Crystal; Space group; Case; Method; Remark; Equilibrium activation energy Q for diffusion via Os vacancies in the Os-rich limit, measured from its lowest-energy site [eV]; Activation energy for Al-vacancy-mediated diffusion at equilibrium under Os-rich conditions, referenced to the most stable site [eV]; Activation energy for Os-vacancy-mediated diffusion at equilibrium under Al-rich conditions, referenced to the most stable site [eV]; Equilibrium activation energy Q for diffusion via Al vacancies in the Al-rich limit, measured from its lowest-energy site [eV]
OsAl; Pm-3m; dissolved Ag, rich limits set by the pure elements or spontaneous vacancies, ignoring other compounds; r2SCAN; "this method missed its lab check; this route is in doubt"; 4.26; 7.16; 3.38; 9.81